Lattice constant a: theory against experiment

antifluorite Li2Se: calculated: PBE 6.006 Å; LDA 5.848 Å; PBE+D3 5.857 Å; r²SCAN+D4 5.964 Å; HSEsol 5.939 Å | experiment: 6.017 Å (antifluorite); 6.002 Å (antifluorite); 6.02 Å (anti-fluorite, 298 K)
Ba2TmCu3O6 (P4/mmm): calculated: PBEsol 3.809 Å | experiment: 3.849 Å (tetragonal, oxygen-deficient)
L12 Pt3Cd: calculated: PBE 4.04 Å; r²SCAN 4.005 Å; PBEsol 3.981 Å | experiment: 3.977 Å (α', ordered Cu3Au type)
tetragonal zircon BiVO4 (I41/amd): calculated: PBE0 7.31 Å; PBEsol 7.303 Å; r²SCAN 7.309 Å; LDA 7.222 Å; HSE06 7.31 Å | experiment: 7.303 Å (dreyerite, zircon type)